According to DFT-PBEsol, the band of the N-C stretch of CH3 bonded to N (mixed with the C-C stretch of CH3 bonded to C; the 2nd highest in wavenumber of 3 such; one mode per cell) at the reacting site after the step N-H* + Hf(NEtMe)4 → N-Hf(NEtMe)3* + HNEtMe on AlN(10-10) surface with each top-layer Al capped by one NH2 and each top-layer N by one H (in-plane cell area of 0.9 nm²) (remark: the product may have lower forms) has a mean length of the stretching bonds of 1.448 Å.
At the rev-vdW-DF2 level, the band of the Si-Si stretch of Si bonded to three Cl and Si (mixed with the symmetric Si-Cl stretch of Cl bonded to Si; one mode per cell) at the reacting site after the step SiHCl3(g) → SiCl3* + H* (at the two atoms of one dimer (bare Si and bare Si)) on clean Si(001)-(2×1) surface (in-plane cell area of 2.4 nm²) (remark: the product may have lower forms) shows a mean length of the stretching bonds of 2.344 Å.
According to DFT-PBEsol, the band of the Si-O stretch of O bonded to Hf and Si (one mode per cell) at the reacting site after the step O-H* + SiMe2(NMe2)2 → O-SiMe2(NMe2)* + HNMe2 on hydroxylated monoclinic HfO2(-111) slab carrying 2.3 bridging and 2.3 terminal OH groups per square nanometer (in-plane cell area of 1.3 nm²) (remark: the product may have lower forms) has a mean length of the stretching bonds of 1.639 Å.
At the r2SCAN+rVV10 level, the band of the O-H stretch of hydrogen-bonded OH bonded to two Al (one mode per cell) at the reacting site after the step O-HfCl3* + H2O → O-HfCl2(OH)* + HCl (earlier: HfCl4 binds at O-H and loses Cl as HCl) on hydroxylated α-Al2O3(0001), with 15.3 bridging OH per nm² (1.4 nm² cell) (remark: the product may have lower forms) shows a mean length of the stretching bonds of 0.967 Å, a Cartesian force constant between the bond's two atoms (along the bond) of 46.8 eV/Å² and a hydrogen-bond length from H to O of 1.99 Å.